DFT results

Compound	Symmetry	System	Functional	Result
rhombohedral Sr$_{2}$Ca$_{2}$Zn$_{3}$	#166	-	optPBE-vdW	volume per atom 31 A^3/atom
AlB2-type YB$_{2}$	-	O replacing B, 1 of 16 replaced	SevenNet-l3i5 (machine-learned potential)	energy of substitution -2.2 eV